Simulation summary

We ran DFT-HSE06 on Cu₃Sn₄ (C2/m) and found that its lowest Γ-point phonon frequency excluding acoustic modes (imaginary reported as negative) is 62.88 cm⁻¹.
We ran DFT-r2SCAN on GaB₂ (P6/mmm) and found that its lowest Γ-point phonon frequency excluding acoustic modes (imaginary reported as negative) is 82.64 cm⁻¹.
We ran r²SCAN+rVV10 on SnHfS₄ (R3m) and found that its volume per atom is 22.4 Å³ per atom.
When Ga₃AlP₃As (Amm2) is calculated with PET-OMAD-S (machine-learned potential), the volume per atom is 20.8 Å³ per atom.
When BaPb₂F₆ (Immm) is calculated with SevenNet-0 (machine-learned potential), the modulus of rigidity (Hill average) is 21.66 GPa, the Young's modulus (Voigt–Reuss–Hill average) is 57.89 GPa, the Voigt-Reuss-Hill Poisson ratio ν_VRH is 0.336, the polycrystalline longitudinal elastic wave velocity vl is 3.665 km s⁻¹, the speed of sound (shear waves, polycrystal) is 1.820 km s⁻¹ and the Debye temperature from elastic constants is 228.8 K.
When NaLi2As (Fm-3m) is calculated with DFT-r2SCAN, the electron effective mass is 0.30 m_0.
We ran DFT-PBEsol on Sr2SiO4 (Fddd) (remark: without LO-TO splitting) and found that its ω_max(Γ) is 881 cm⁻¹.
When Ba₃MoSe₆ (C2/m) is calculated with DFT-PBEsol, the average first-shell bond length around the Se site is 2.522 Å.